Q: What does DFT (PBE) give for the (100) CaMn2Pb2 surface (I4/mmm) (4.5 Å thick film) (remark: not the ground state)?
A: The surface energy is 0.6 J/m2.

Q: What does DFT (PBEsol) give for the (110) surface of Fe5Co4Ni (P4/mmm) (5.9 Å film)?
A: The surface energy is 2.6 J/m2.